Relaxed structures from a DFT study of interstitial N in GaAl3P4 (P-43m)

They can include metastable forms and reference structures, such as a clean host or a free molecule. Learned potentials proposed many of the starting structures, and made any amorphous part.

A periodic cell (Al36Ga12NP48, charge +2, atomic moments summing to 0.6 μB), relaxed in r2SCAN with forces of up to 0.15 eV/Å left:
97
Lattice="5.4726 10.9453 5.4726 5.4726 5.4726 -10.9453 -5.4726 10.9453 -5.4726" pbc="T T T"
Al 2.734 10.938 -13.67
P 4.088 12.343 -12.322
P 1.329 15.047 -12.305
P 4.093 23.291 -12.276
Al 2.758 13.721 -10.95
Ga 0.004 16.509 -10.989
Al 2.733 19.165 -10.955
Al 2.741 8.215 -10.926
Ga 5.43 11.031 -10.924
Ga 5.462 21.883 -10.946
P 4.085 9.628 -9.586
P 1.378 12.311 -9.594
P 6.842 12.357 -9.565
P -1.398 15.095 -9.62
P 4.104 15.088 -9.571
P 1.368 17.816 -9.574
P 4.102 20.517 -9.582
P 6.833 23.233 -9.566
Al 0.276 13.988 -8.485
Al 5.61 8.342 -8.341
Al 2.75 5.514 -8.212
Al -0.002 8.234 -8.199
Al 2.741 10.976 -8.177
Al 8.206 11.025 -8.161
Al 5.48 13.726 -8.201
Al 2.766 16.48 -8.205
Al 5.478 19.166 -8.211
Al 2.732 21.889 -8.226
Al 5.473 24.599 -8.219
P 4.196 6.926 -6.969
P 4.098 23.254 -6.853
P 6.864 9.622 -6.831
P 1.317 9.653 -6.836
P 4.114 12.345 -6.849
P 1.391 15.092 -6.813
P 6.844 15.091 -6.834
P 4.109 17.837 -6.812
P 6.845 20.52 -6.827
P 1.373 20.551 -6.836
P -2.016 12.09 -6.187
Ga 0.02 5.469 -5.48
Al 2.781 8.271 -5.548
Ga 5.477 10.978 -5.472
Al 2.755 13.676 -5.467
Al 8.18 13.699 -5.468
Ga 5.469 16.442 -5.46
Ga 0.024 16.515 -5.496
Ga 5.451 21.89 -5.485
Al 2.75 19.222 -5.449
Ga -0.037 10.915 -5.338
Al -2.872 14.163 -5.331
P -3.619 11.73 -4.596
P 1.437 6.862 -4.184
N -4.056 13.244 -4.153
P -1.293 9.39 -4.074
P 4.108 9.611 -4.124
P 1.36 12.342 -4.096
P 6.842 12.331 -4.097
P 9.564 15.038 -4.082
P 4.106 15.053 -4.108
P 1.41 17.804 -4.124
P 6.839 17.813 -4.091
P -1.288 15.217 -4.042
P 4.099 20.597 -4.039
Al 2.761 5.555 -2.762
Al -0.061 19.073 -2.806
Al 0.006 2.764 -2.738
Al 0.104 8.128 -2.701
Al 5.48 8.259 -2.746
Al 2.746 10.964 -2.738
Al 0.004 13.712 -2.738
Al 5.482 13.7 -2.735
Al 2.739 16.409 -2.746
Al 2.622 21.872 -2.682
Al -2.551 10.708 -2.63
P 1.302 4.268 -1.44
P 4.111 6.9 -1.384
P 1.379 9.598 -1.369
P -1.379 12.326 -1.402
P 4.106 12.34 -1.372
P 1.369 15.062 -1.367
P 6.869 15.064 -1.377
P 4.126 17.765 -1.392
P 1.35 20.338 -1.447
Al 2.737 8.245 0.006
Ga 0.011 10.969 -0.001
Ga 5.473 10.97 -0.004
Al 2.744 13.703 -0.001
Al 8.205 13.666 -0.024
Al 2.746 19.055 -0.004
P 4.106 9.601 1.365
P 1.379 12.337 1.366
P 6.844 12.34 1.385
P 4.11 15.068 1.371
Al 2.739 10.965 2.732
P 4.132 12.328 4.115
Ga 5.36 10.697 5.28

A periodic cell (Al18Ga6NP24, charge +1), relaxed in r2SCAN with forces of up to 0.21 eV/Å left:
49
Lattice="-5.4726 -5.4726 5.4726 -5.4726 5.4726 5.4726 -5.4726 0 -10.9453" pbc="T T T"
P -6.729 1.18 -6.95
Al -8.209 -2.68 -5.476
Ga -5.389 -0.084 -5.463
Al -8.213 2.039 -5.476
P -9.615 -3.966 -4.072
P -6.83 -1.356 -4.087
P -9.69 1.175 -4.001
Al -13.628 0.163 -2.781
Al -10.88 2.825 -2.762
Al -5.453 -2.687 -2.705
Al -11.008 -2.647 -2.718
Al -8.201 -0.063 -2.66
Al -2.736 0.053 -2.727
P -4.083 -1.313 -1.357
P -6.844 1.41 -1.399
P -12.272 1.51 -1.404
P -9.464 4.108 -1.371
P -6.835 -4.035 -1.338
P -9.626 -1.352 -1.315
P -14.838 -1.079 -1.165
Al -8.228 -2.701 0.022
N -13.684 -1.642 0.004
Ga -5.472 0.052 -0.005
Ga -10.903 0.161 -0.037
Al -8.11 2.775 0.052
P -12.52 -1.076 1.161
P -9.604 -4.079 1.354
P -6.857 -1.312 1.352
P -4.099 1.41 1.388
P -9.547 1.458 1.382
P -6.741 4.15 1.466
Al -11.085 -2.682 2.58
Al -5.49 -2.688 2.701
Al -2.741 -0.061 2.652
Al -8.206 0.055 2.719
Al -13.731 0.163 2.778
Al -5.329 2.789 2.883
P -9.673 -1.322 3.997
P -6.872 -4.015 4.084
P -4.112 -1.355 4.078
P -6.808 1.392 4.112
Al -8.306 -2.693 5.414
Al -8.185 2.768 5.444
Ga -5.513 -5.311 5.501
Ga -5.554 -0.088 5.455
Ga -10.942 0.04 5.47
P -6.953 -1.364 6.84
P -9.579 1.437 6.808
P -6.79 4.12 6.781

A periodic cell (Al18Ga6NP24, charge +2, atomic moments summing to 0.6 μB), relaxed in r2SCAN with forces of up to 0.56 eV/Å left:
49
Lattice="-5.4726 -5.4726 5.4726 -5.4726 5.4726 5.4726 -5.4726 0 -10.9453" pbc="T T T"
Al -8.171 0.006 -8.157
P -6.69 1.325 -6.891
P -9.505 -1.403 -6.827
Al -7.937 2.806 -5.591
Al -8.09 -2.736 -5.492
Ga -10.824 0.004 -5.46
Ga -5.376 -0.033 -5.464
Ga -11.154 -5.22 -5.254
P -9.437 1.472 -4.23
P -9.445 -4.127 -4.124
P -12.176 -1.404 -4.108
P -6.759 -1.375 -4.104
P -12.307 4.05 -4.061
Al -8.123 0.04 -2.791
Al -10.806 2.737 -2.764
Al -10.795 -2.749 -2.742
Al -2.758 -0.022 -2.687
Al -13.421 -0.091 -2.617
N -14.154 -1.391 -1.381
P -9.466 -1.346 -1.397
P -12.15 1.393 -1.355
P -6.775 1.362 -1.363
P -9.479 4.1 -1.378
P -4.065 -1.427 -1.312
Al -8.139 -2.742 -0.004
Ga -10.8 0.009 0.005
Ga -5.443 -0.039 -0.002
Al -8.168 2.698 -0.014
P -9.515 -4.112 1.371
P -6.777 -1.402 1.394
P -12.177 -1.347 1.363
P -4.058 1.343 1.387
P -9.487 1.367 1.405
P -6.84 4.129 1.385
Al -5.724 2.447 2.558
Al -10.881 -2.765 2.742
Al -8.192 -0.075 2.742
Al -13.571 -0.033 2.742
Al -5.417 -2.76 2.77
Al -10.894 2.716 2.75
P -6.904 -4.041 4.116
P -9.565 -1.379 4.134
P -12.244 1.352 4.126
P -4.812 4.103 4.092
P -6.875 1.269 4.191
Al -8.212 -2.671 5.529
Ga -10.887 -0.002 5.508
Al -8.229 2.656 5.556
P -9.508 1.23 7.004

A periodic cell (Al18Ga6NP24, charge +2, net moment 1 μB), relaxed in HSE06 with forces of up to 0.26 eV/Å left:
49
Lattice="-5.4726 -5.4726 5.4726 -5.4726 5.4726 5.4726 -5.4726 0 -10.9453" pbc="T T T"
Al -8.192 0.078 -8.218
P -6.679 1.403 -6.991
Al -8.115 2.633 -5.558
Ga -5.447 0.09 -5.472
Al -8.374 -2.277 -5.306
P -9.533 1.319 -4.16
N -9.544 -3.207 -4.138
P -12.333 -1.267 -4.053
P -6.774 -1.22 -4.032
Al -10.638 2.996 -3.045
Al -10.804 -2.602 -2.872
Al -5.48 -2.729 -2.735
Al -2.709 -0.019 -2.71
Al -5.38 2.623 -2.658
Al -8.182 0.071 -2.649
P -6.87 -4.093 -1.385
P -4.109 -1.379 -1.371
P -9.61 -1.281 -1.345
P -6.808 1.37 -1.292
P -9.591 4.073 -1.302
P -12.985 1.126 -0.699
Al -8.233 -2.702 -0.007
Ga -5.467 -0.053 0.02
Al -8.196 2.691 0.05
Ga -11.007 -0.043 0.138
P -14.569 0.746 0.889
P -4.088 1.35 1.323
P -9.5 -4.12 1.377
P -12.231 -1.591 1.406
P -6.856 -1.388 1.38
P -1.454 -1.424 1.385
P -9.611 1.366 1.388
P -6.851 4.098 1.371
Al -5.535 2.627 2.649
Al -5.488 -2.734 2.745
Al -8.253 -0.039 2.724
Al -13.47 -0.261 2.857
P -4.174 -1.232 4.036
P -4.128 3.888 4.027
P -9.573 -1.384 4.13
P -6.924 1.373 4.056
P -6.824 -4.096 4.152
Ga -5.603 5.198 5.271
Ga -5.572 0.064 5.429
Al -8.277 2.68 5.445
Al -8.193 -2.696 5.523
Ga -10.962 -0.014 5.472
P -9.618 1.362 6.863
Al -8.352 -0.027 8.273

A periodic cell (Al18Ga6NP24, net moment 1 μB), relaxed in HSE06 with forces of up to 0.30 eV/Å left:
49
Lattice="-5.4726 -5.4726 5.4726 -5.4726 5.4726 5.4726 -5.4726 0 -10.9453" pbc="T T T"
Al -8.22 -0.054 -8.181
P -6.851 1.417 -6.911
P -9.439 -1.47 -6.702
Ga -5.348 0.184 -5.592
Ga -10.909 -0.046 -5.474
Al -8.217 2.729 -5.485
Al -8.092 -3.013 -5.348
P -9.634 -4.252 -4.091
N -6.852 -2.437 -4.106
P -6.8 -0.786 -4.065
P -9.64 1.431 -4.106
Al -10.92 -2.755 -2.8
Al -2.776 -0.043 -2.74
Al -11.049 2.732 -2.748
Al -5.466 2.735 -2.73
Al -8.33 0.198 -2.609
P -4.242 -1.469 -1.517
P -9.516 -1.439 -1.405
P -12.301 1.235 -1.422
P -6.83 1.428 -1.298
P -9.634 4.033 -1.344
Al -8.11 -2.737 0.008
Ga -10.909 -0.094 -0.037
Ga -5.461 -0.055 -0.031
Al -8.232 2.73 0.064
P -1.474 -1.422 1.325
P -9.508 -4.035 1.37
P -12.316 -1.404 1.364
P -6.748 -1.419 1.409
P -9.518 1.229 1.352
P -4.099 1.302 1.366
P -6.851 4.062 1.42
Al -11.076 2.456 2.602
Al -5.48 2.661 2.733
Al -5.391 -2.784 2.809
Al -13.717 -0.096 2.767
Al -8.165 -0.089 2.752
P -6.849 -4.164 4.091
P -9.558 -1.421 4.129
P -6.836 1.309 4.108
P -4.12 4.055 4.075
P -12.337 1.237 4.152
Al -8.294 2.686 5.39
Al -8.195 -2.809 5.473
Ga -10.943 -0.081 5.511
Ga -5.523 5.379 5.454
P -6.827 -1.414 6.798
P -9.577 1.321 6.839
Al -8.213 -0.08 8.163

A periodic cell (Al18Ga6NP24, charge -1), relaxed in HSE06 with forces of up to 0.15 eV/Å left:
49
Lattice="-5.4726 -5.4726 5.4726 -5.4726 5.4726 5.4726 -5.4726 0 -10.9453" pbc="T T T"
Al -8.215 -0.042 -8.185
P -6.847 1.41 -6.902
P -9.473 -1.455 -6.742
Ga -10.911 -0.044 -5.471
Ga -5.422 0.14 -5.515
Al -8.208 2.722 -5.477
Al -8.16 -3.024 -5.422
N -6.923 -2.559 -4.214
P -9.668 -4.257 -4.109
P -9.628 1.421 -4.104
P -6.605 -0.921 -3.862
Al -10.919 -2.756 -2.787
Al -2.8 -0.057 -2.723
Al -8.26 0.142 -2.684
Al -11.003 2.722 -2.712
Al -5.469 2.726 -2.735
P -12.317 1.219 -1.458
P -4.151 -1.516 -1.43
P -9.522 -1.411 -1.408
P -6.831 1.417 -1.308
P -9.618 4.07 -1.33
Ga -5.434 -0.065 -0.057
Al -8.129 -2.731 -0.002
Ga -10.916 -0.061 -0.033
Al -8.229 2.729 0.05
P -9.51 -4.038 1.368
P -12.317 -1.389 1.372
P -6.763 -1.395 1.392
P -9.543 1.278 1.364
P -4.105 1.311 1.368
P -6.859 4.078 1.409
Al -11.111 2.606 2.56
Al -8.18 -0.058 2.738
Al -5.486 2.677 2.728
Al -5.419 -2.775 2.788
Al -13.714 -0.053 2.763
P -6.858 -4.165 4.082
P -9.568 -1.404 4.115
P -12.319 1.293 4.127
P -6.829 1.314 4.112
P -4.123 4.049 4.087
Al -8.21 -2.807 5.456
Ga -10.959 -0.051 5.492
Al -8.24 2.682 5.457
Ga -5.547 5.37 5.459
P -6.831 -1.434 6.785
P -9.582 1.315 6.85
P -6.91 4.034 6.849
Al -8.22 -0.104 8.149

A periodic cell (Al18Ga6NP24, charge -3), relaxed in HSE06 with forces of up to 0.25 eV/Å left:
49
Lattice="-5.4726 -5.4726 5.4726 -5.4726 5.4726 5.4726 -5.4726 0 -10.9453" pbc="T T T"
P -6.864 1.194 -6.813
Al -7.986 3.026 -5.741
Ga -10.916 0.098 -5.476
Ga -10.999 -5.378 -5.397
Al -8.278 -2.703 -5.382
Ga -5.493 -0.07 -5.443
P -9.498 1.495 -4.175
P -4.147 1.399 -4.09
P -9.703 -3.977 -3.978
P -6.858 -1.36 -4.024
Al -10.925 2.76 -2.767
Al -2.774 0.017 -2.732
Al -8.225 0.09 -2.75
Al -5.502 2.774 -2.674
Al -11.249 -2.448 -2.457
Al -13.436 -0.259 -2.446
N -12.38 -1.394 -1.391
P -9.57 4.108 -1.357
P -6.841 -4.075 -1.315
P -9.42 -1.333 -1.345
P -4.126 -1.346 -1.332
P -6.845 1.391 -1.317
P -12.349 1.579 -1.344
Ga -11.23 -0.222 -0.237
Al -8.178 -2.699 0.049
Al -8.271 2.717 0.044
Ga -5.487 0.022 0.056
P -9.664 1.342 1.339
P -6.893 4.142 1.338
P -1.406 -1.36 1.367
P -4.114 1.42 1.417
P -6.843 -1.344 1.451
P -12.363 -1.325 1.563
Al -5.445 -2.764 2.743
Al -8.272 0.067 2.73
Al -5.575 2.783 2.744
Al -2.768 -0.047 2.755
Al -13.75 0.099 2.779
Al -10.931 2.722 2.756
P -6.892 -4.079 4.091
P -4.144 -1.361 4.13
P -9.606 -1.324 4.118
P -6.896 1.396 4.106
P -4.342 4.155 4.127
Al -8.239 -2.698 5.44
Ga -10.918 0.069 5.538
Al -8.265 2.715 5.527
P -6.856 -1.32 6.659
P -9.498 1.304 6.96

A periodic cell (Al18Ga6NP24, charge +3), relaxed in HSE06 with forces of up to 0.25 eV/Å left:
49
Lattice="-5.4726 -5.4726 5.4726 -5.4726 5.4726 5.4726 -5.4726 0 -10.9453" pbc="T T T"
P -6.683 1.408 -6.991
Ga -5.466 0.096 -5.462
Al -8.107 2.639 -5.546
Al -8.362 -2.265 -5.337
N -9.499 -3.312 -4.196
P -9.522 1.32 -4.17
P -12.309 -1.301 -4.066
P -6.788 -1.222 -4.027
Al -10.622 2.999 -3.062
Al -10.776 -2.659 -2.905
Al -5.475 -2.724 -2.741
Al -2.756 -0.012 -2.722
Al -8.183 0.077 -2.649
Al -5.391 2.635 -2.637
P -6.857 -4.086 -1.379
P -4.127 -1.368 -1.357
P -9.592 -1.318 -1.378
P -6.824 1.381 -1.286
P -9.623 4.052 -1.277
P -12.908 1.176 -0.754
Al -8.227 -2.705 -0.002
Ga -5.479 -0.029 0.035
Ga -10.961 -0.06 0.108
Al -8.201 2.684 0.073
P -14.428 0.715 0.817
P -9.526 -4.097 1.374
P -12.237 -1.552 1.403
P -6.857 -1.383 1.381
P -1.476 -1.429 1.412
P -9.613 1.353 1.394
P -4.104 1.383 1.351
P -6.868 4.114 1.385
Al -5.484 -2.729 2.732
Al -8.24 -0.032 2.731
Al -2.739 0.097 2.74
Al -5.557 2.66 2.679
Al -13.42 -0.338 2.99
P -4.187 -1.226 4.032
P -6.858 -4.069 4.127
P -9.577 -1.366 4.128
P -6.924 1.387 4.077
P -4.116 3.953 4.078
Ga -5.773 5.15 5.204
Ga -5.572 0.069 5.433
Al -8.3 2.679 5.448
Al -8.218 -2.687 5.524
Ga -10.957 -0.022 5.489
P -9.613 1.35 6.873
Al -8.311 -0.031 8.251

A periodic cell (Al18Ga6NP24, charge -2, net moment 1 μB), relaxed in HSE06 with forces of up to 0.35 eV/Å left:
49
Lattice="-5.4726 -5.4726 5.4726 -5.4726 5.4726 5.4726 -5.4726 0 -10.9453" pbc="T T T"
P -6.873 1.201 -6.814
Al -7.981 2.991 -5.672
Ga -10.916 0.093 -5.495
Ga -10.969 -5.392 -5.407
Al -8.291 -2.701 -5.383
Ga -5.502 -0.061 -5.431
P -9.507 1.491 -4.182
P -4.149 1.39 -4.083
P -9.704 -3.981 -3.981
P -6.884 -1.359 -4.022
Al -10.914 2.768 -2.769
Al -5.488 -2.744 -2.71
Al -2.769 0.011 -2.725
Al -8.256 0.09 -2.747
Al -5.5 2.762 -2.674
Al -11.251 -2.485 -2.495
Al -13.432 -0.184 -2.488
N -12.394 -1.39 -1.394
P -9.577 4.119 -1.351
P -6.857 -4.072 -1.307
P -4.124 -1.362 -1.344
P -9.509 -1.324 -1.338
P -6.862 1.384 -1.324
P -12.334 1.575 -1.332
Ga -11.16 -0.091 -0.109
Ga -5.488 0.011 0.036
Al -8.264 2.728 0.033
Al -8.215 -2.7 0.05
P -6.851 -1.35 1.428
P -1.392 -1.367 1.359
P -9.653 1.351 1.355
P -4.113 1.403 1.396
P -6.888 4.129 1.355
P -12.354 -1.31 1.555
Al -5.453 -2.766 2.734
Al -8.264 0.04 2.737
Al -2.768 -0.049 2.739
Al -5.541 2.769 2.734
Al -13.758 0.106 2.785
P -6.876 -4.091 4.094
P -4.142 -1.367 4.114
P -9.613 -1.333 4.123
P -6.89 1.402 4.09
P -4.267 4.14 4.115
Al -8.235 -2.71 5.438
Ga -10.924 0.061 5.544
Al -8.257 2.712 5.518
P -6.855 -1.319 6.665
P -9.497 1.307 6.955

A periodic cell (Al18Ga6NP24, charge +1, net moment 2 μB), relaxed in HSE06 with forces of up to 0.30 eV/Å left:
49
Lattice="-5.4726 -5.4726 5.4726 -5.4726 5.4726 5.4726 -5.4726 0 -10.9453" pbc="T T T"
P -6.894 1.356 -6.781
Al -8.002 -2.558 -5.732
Ga -10.919 -0.027 -5.472
Ga -5.517 -0.007 -5.421
Al -8.224 2.775 -5.434
P -9.621 -4.076 -4.791
P -12.164 -1.512 -4.095
P -6.872 -1.393 -4.051
P -9.556 1.354 -4.117
P -4.173 1.414 -4.098
N -9.578 -4.099 -3.16
Al -13.592 -0.073 -2.814
Al -2.805 -0.005 -2.802
Al -10.892 2.746 -2.784
Al -8.236 0.007 -2.704
Al -10.846 -2.825 -2.529
P -12.247 1.338 -1.457
P -4.103 -1.376 -1.38
P -6.855 1.379 -1.373
P -6.815 -4.073 -1.275
P -9.572 -1.323 -1.276
P -9.627 4.077 -1.3
Ga -5.482 -0.009 -0.032
Al -8.216 2.716 0.021
Al -8.205 -2.709 0.061
Ga -10.974 0.029 0.067
P -4.108 1.379 1.3
P -6.826 -1.348 1.389
P -12.454 -1.234 1.433
P -9.572 1.368 1.406
P -6.853 4.096 1.367
Al -5.434 -2.751 2.673
Al -11.02 -2.668 2.738
Al -2.732 0.07 2.672
Al -5.488 2.685 2.686
Al -8.205 -0.004 2.761
Al -10.946 2.711 2.765
Al -13.783 0.108 2.956
P -6.892 -4.088 3.983
P -4.091 -1.323 4.007
P -4.063 4.041 4
P -9.57 -1.382 4.104
P -6.822 1.35 4.116
Ga -5.671 5.267 5.165
Al -8.178 -2.74 5.453
Ga -10.92 -0.027 5.491
Al -8.207 2.723 5.451
P -9.519 1.328 6.834
P -6.837 4.11 6.828

A periodic cell (Al18Ga6NP24, charge +1), relaxed in HSE06 with forces of up to 0.10 eV/Å left:
49
Lattice="-5.4726 -5.4726 5.4726 -5.4726 5.4726 5.4726 -5.4726 0 -10.9453" pbc="T T T"
P -6.864 1.364 -6.782
Al -8.094 -2.503 -5.723
Ga -10.923 -0.013 -5.491
Ga -5.522 -0.015 -5.405
Al -8.221 2.764 -5.437
P -9.596 -4.078 -4.785
P -12.141 -1.521 -4.111
P -9.58 1.361 -4.108
P -4.167 1.41 -4.089
P -6.897 -1.39 -4.047
N -9.57 -4.102 -3.192
Al -13.592 -0.091 -2.818
Al -2.787 -0.003 -2.781
Al -10.935 2.741 -2.76
Al -5.496 -2.763 -2.706
Al -8.248 0.017 -2.699
Al -10.796 -2.81 -2.514
P -4.11 -1.381 -1.385
P -12.308 1.333 -1.41
P -6.863 1.379 -1.369
P -6.839 -4.09 -1.281
P -9.649 4.046 -1.277
P -9.573 -1.3 -1.249
Ga -5.477 -0.009 -0.042
Al -8.223 2.705 0.035
Al -8.205 -2.708 0.067
Ga -10.991 0.035 0.09
P -4.093 1.377 1.276
P -6.815 -1.35 1.383
P -12.467 -1.244 1.445
P -9.585 1.368 1.419
P -6.859 4.098 1.364
Al -2.699 0.093 2.643
Al -5.424 -2.751 2.667
Al -11.019 -2.674 2.749
Al -5.49 2.668 2.657
Al -8.201 -0.007 2.753
Al -13.832 0.081 2.976
P -6.844 -4.099 4.007
P -4.101 -1.262 3.952
P -4.047 3.987 3.955
P -9.565 -1.374 4.1
P -6.828 1.356 4.103
Ga -5.551 5.268 5.195
Al -8.167 -2.741 5.435
Al -8.198 2.733 5.447
Ga -10.925 -0.029 5.49
P -9.51 1.323 6.822
P -6.816 4.118 6.809

A periodic cell (Al18Ga6NP24, charge +2, net moment 1 μB), relaxed in DD-RSH-CAM with forces of up to 0.26 eV/Å left:
49
Lattice="-5.4726 -5.4726 5.4726 -5.4726 5.4726 5.4726 -5.4726 0 -10.9453" pbc="T T T"
Al -8.193 0.078 -8.217
P -6.679 1.405 -6.996
Al -8.113 2.635 -5.559
Ga -5.449 0.088 -5.472
Al -8.377 -2.276 -5.308
P -9.527 1.319 -4.16
N -9.546 -3.205 -4.142
P -12.336 -1.268 -4.05
P -6.78 -1.226 -4.027
Al -10.636 2.992 -3.043
Al -10.804 -2.603 -2.876
Al -5.479 -2.732 -2.736
Al -2.708 -0.018 -2.71
Al -5.38 2.624 -2.66
Al -8.18 0.073 -2.647
P -6.873 -4.09 -1.388
P -4.107 -1.382 -1.375
P -9.604 -1.289 -1.351
P -6.809 1.374 -1.293
P -9.587 4.072 -1.304
P -12.989 1.131 -0.699
Al -8.232 -2.705 -0.005
Ga -5.467 -0.054 0.02
Ga -11.006 -0.042 0.131
Al -8.195 2.692 0.051
P -14.567 0.752 0.893
P -4.086 1.351 1.325
P -9.5 -4.121 1.38
P -12.231 -1.593 1.406
P -6.859 -1.391 1.383
P -1.458 -1.431 1.394
P -9.608 1.367 1.388
P -6.852 4.097 1.374
Al -5.533 2.628 2.65
Al -5.488 -2.736 2.745
Al -8.254 -0.04 2.724
Al -13.471 -0.257 2.852
P -4.174 -1.233 4.032
P -4.127 3.887 4.028
P -6.829 -4.092 4.15
P -9.571 -1.386 4.128
P -6.928 1.377 4.051
Ga -5.605 5.201 5.277
Ga -5.574 0.067 5.428
Al -8.276 2.68 5.445
Al -8.194 -2.695 5.524
Ga -10.962 -0.012 5.473
P -9.612 1.365 6.867
Al -8.352 -0.027 8.278

A periodic cell (Al18Ga6NP24, net moment 1 μB), relaxed in DD-RSH-CAM with forces of up to 0.38 eV/Å left:
49
Lattice="-5.4726 -5.4726 5.4726 -5.4726 5.4726 5.4726 -5.4726 0 -10.9453" pbc="T T T"
Al -8.222 -0.055 -8.18
P -6.855 1.418 -6.913
P -9.435 -1.474 -6.701
Ga -5.348 0.184 -5.591
Ga -10.908 -0.046 -5.474
Al -8.217 2.729 -5.485
Al -8.087 -3.012 -5.347
P -9.629 -4.247 -4.087
N -6.85 -2.438 -4.107
P -6.803 -0.794 -4.061
P -9.638 1.435 -4.103
Al -10.922 -2.755 -2.799
Al -2.776 -0.043 -2.739
Al -11.05 2.733 -2.75
Al -8.33 0.196 -2.609
P -4.243 -1.473 -1.522
P -9.513 -1.443 -1.407
P -12.303 1.238 -1.425
P -6.833 1.431 -1.302
P -9.633 4.029 -1.346
Al -8.11 -2.737 0.01
Ga -10.908 -0.095 -0.038
Ga -5.461 -0.056 -0.033
Al -8.231 2.73 0.064
P -1.477 -1.423 1.327
P -9.505 -4.033 1.375
P -12.32 -1.405 1.367
P -6.748 -1.421 1.412
P -9.515 1.231 1.353
P -4.098 1.305 1.369
P -6.854 4.061 1.422
Al -11.076 2.456 2.597
Al -10.939 -2.737 2.742
Al -5.48 2.662 2.733
Al -5.39 -2.784 2.81
Al -13.719 -0.097 2.768
Al -8.164 -0.089 2.752
P -6.851 -4.161 4.088
P -9.555 -1.423 4.126
P -12.34 1.242 4.148
P -6.838 1.312 4.106
P -4.116 4.053 4.072
Al -8.296 2.687 5.389
Al -8.196 -2.809 5.474
Ga -10.944 -0.079 5.51
Ga -5.522 5.38 5.455
P -6.83 -1.416 6.799
P -9.575 1.324 6.841
Al -8.213 -0.08 8.162

A periodic cell (Al18Ga6NP24, charge -1), relaxed in DD-RSH-CAM with forces of up to 0.22 eV/Å left:
49
Lattice="-5.4726 -5.4726 5.4726 -5.4726 5.4726 5.4726 -5.4726 0 -10.9453" pbc="T T T"
Al -8.216 -0.042 -8.185
P -6.85 1.411 -6.905
P -9.469 -1.459 -6.741
Ga -10.91 -0.044 -5.47
Ga -5.424 0.139 -5.513
Al -8.208 2.722 -5.476
Al -8.155 -3.022 -5.42
N -6.921 -2.562 -4.214
P -9.664 -4.251 -4.105
P -9.626 1.425 -4.101
P -6.612 -0.929 -3.859
Al -10.921 -2.755 -2.786
Al -2.801 -0.057 -2.721
Al -8.262 0.141 -2.684
Al -11.004 2.724 -2.712
Al -5.469 2.726 -2.735
P -12.32 1.221 -1.46
P -4.15 -1.523 -1.436
P -9.521 -1.414 -1.409
P -6.834 1.419 -1.312
P -9.617 4.068 -1.331
Ga -5.433 -0.066 -0.061
Al -8.129 -2.73 0
Ga -10.916 -0.061 -0.033
Al -8.228 2.729 0.05
P -9.508 -4.036 1.371
P -12.321 -1.391 1.375
P -6.763 -1.396 1.394
P -9.539 1.28 1.366
P -4.105 1.313 1.37
P -6.861 4.077 1.411
Al -11.111 2.603 2.557
Al -8.178 -0.058 2.738
Al -5.486 2.678 2.729
Al -5.418 -2.774 2.789
Al -13.716 -0.054 2.764
P -6.859 -4.162 4.079
P -9.565 -1.406 4.113
P -12.324 1.297 4.123
P -6.831 1.317 4.111
P -4.119 4.047 4.084
Al -8.211 -2.808 5.457
Ga -10.96 -0.049 5.491
Al -8.24 2.683 5.456
Ga -5.546 5.371 5.46
P -6.834 -1.437 6.786
P -9.58 1.319 6.851
P -6.913 4.033 6.852
Al -8.22 -0.103 8.147

A periodic cell (Al18Ga6NP24, charge -3), relaxed in DD-RSH-CAM with forces of up to 0.14 eV/Å left:
49
Lattice="-5.4726 -5.4726 5.4726 -5.4726 5.4726 5.4726 -5.4726 0 -10.9453" pbc="T T T"
P -6.867 1.198 -6.815
Al -7.981 3.032 -5.744
Ga -10.917 0.104 -5.484
Ga -10.998 -5.373 -5.391
Al -8.277 -2.706 -5.383
Ga -5.492 -0.064 -5.441
P -9.496 1.499 -4.176
P -9.699 -3.97 -3.968
P -6.861 -1.362 -4.027
Al -8.22 0.094 -2.754
Al -10.925 2.764 -2.77
Al -2.776 0.011 -2.728
Al -5.506 2.774 -2.676
Al -11.255 -2.442 -2.449
Al -13.431 -0.265 -2.44
N -12.379 -1.391 -1.387
P -9.418 -1.328 -1.352
P -9.572 4.111 -1.36
P -6.837 -4.07 -1.307
P -4.121 -1.362 -1.334
P -6.85 1.396 -1.318
P -12.349 1.581 -1.35
Ga -11.237 -0.228 -0.24
Al -8.18 -2.694 0.046
Ga -5.488 0.016 0.046
Al -8.276 2.72 0.04
P -9.663 1.337 1.336
P -6.9 4.132 1.346
P -9.612 -4.068 1.389
P -1.412 -1.359 1.369
P -4.114 1.417 1.41
P -6.84 -1.352 1.45
P -12.37 -1.324 1.568
Al -8.273 0.055 2.726
Al -5.568 2.783 2.743
Al -5.448 -2.765 2.752
Al -2.77 -0.043 2.756
Al -13.747 0.105 2.787
Al -10.934 2.719 2.751
P -6.9 -4.08 4.092
P -4.139 -1.363 4.128
P -9.606 -1.334 4.115
P -6.902 1.4 4.09
P -4.339 4.155 4.129
Al -8.236 -2.695 5.442
Ga -10.917 0.059 5.544
Al -8.26 2.71 5.528
P -6.852 -1.319 6.663
P -9.497 1.308 6.967
